Computed values

cubic InSb(110) grown on tetragonal MgF$_{2}$(110)
functional: r2SCAN+rVV10
work of separation W$_{sep}$: 0.57 J m⁻²
shortest interatomic distance across the interface: 2.40 angstrom
dipole potential step across the interface: -0.40 eV

monolayer SnS2 on Al(110)
functional: r2SCAN+rVV10
remark: the sheet didn't stay whole
unrelaxed interfacial cleavage energy: 7.406 J m⁻²
interlayer distance: 1.168 angstrom
contact work function: 4.143 eV
change in E$_{vac}$ after adding the 2D layer: 2.080 eV

trigonal Ti$_{3}$O(0001) grown on cubic K$_{2}$S(111)
functional: r2SCAN+rVV10
shortest interatomic distance across the interface: 2.47 angstrom
dipole potential step across the interface: 3.73 eV

AlAs0.125P0.875/Al0.25Ga0.75P on Al0.25Ga0.75P(001)
functional: HSE06+SOC
conduction band step from AlAs$_{0.125}$P$_{0.875}$ to Al$_{0.25}$Ga$_{0.75}$P: 0.477 eV
valence band step from Al$_{0.25}$Ga$_{0.75}$P to AlAs$_{0.125}$P$_{0.875}$: -0.324 eV
theoretical energy gap of AlAs$_{0.125}$P$_{0.875}$: 2.087 eV
theoretical energy gap of Al$_{0.25}$Ga$_{0.75}$P: 2.239 eV

monoclinic BiScO$_{3}$(010)/cubic GaAs(110)
functional: r2SCAN+rVV10 with HSE06 band edges
valence band step from GaAs to BiScO$_{3}$: -1.93 eV
conduction band step from GaAs to BiScO$_{3}$: 0.35 eV

orthorhombic YScO$_{3}$(001) grown on rhombohedral CdCN$_{2}$(11$\bar{2}$0)
functional: r2SCAN+rVV10
work of separation W$_{sep}$: 1.36 J m⁻²
shortest interatomic distance across the interface: 2.08 angstrom
dipole potential step across the interface: 0.71 eV

W5Si3 on InGaAs2(001)
functional: r2SCAN with HSE06 band edges
remark: this method failed its lab check
Φ$_{Bn}$: 0.07 eV
Φ$_{Bp}$: 0.45 eV

I-42d ZnGeAs2(100) on I-42d ZnSiAs2(100), fit 3
functional: r2SCAN+rVV10
remark: not checked against measurements
valence band step from ZnSiAs$_{2}$ to ZnGeAs$_{2}$: 0.22 eV
conduction band step from ZnSiAs$_{2}$ to ZnGeAs$_{2}$: -0.51 eV

hexagonal WC(11$\bar{2}$0) grown on monoclinic Nb$_{2}$O$_{5}$(100)
functional: r2SCAN+rVV10
shortest interatomic distance across the interface: 2.00 angstrom
dipole potential step across the interface: -0.30 eV

cubic Lu$_{2}$O$_{3}$(110) grown on cubic Cu$_{3}$TaTe$_{4}$(110)
functional: r2SCAN+rVV10
work of separation W$_{sep}$: 0.78 J m⁻²
shortest interatomic distance across the interface: 1.92 angstrom
dipole potential step across the interface: -0.95 eV

SrSnO3/Sr0.5Ca0.5Zr0.75Sn0.25O3 on Sr0.5Ca0.5Zr0.75Sn0.25O3(001)
functional: a dielectric-dependent hybrid+SOC
remark: this method failed a lab check: barrier for electrons
conduction band step from SrSnO$_{3}$ to Sr$_{0.5}$Ca$_{0.5}$Zr$_{0.75}$Sn$_{0.25}$O$_{3}$: 2.184 eV

single-layer SnS on a Pd(111) electrode
functional: r2SCAN+rVV10
unrelaxed interfacial cleavage energy: 1.963 J m⁻²
interlayer distance: 2.163 angstrom
contact work function: 5.350 eV
change in E$_{vac}$ after adding the 2D layer: -1.226 eV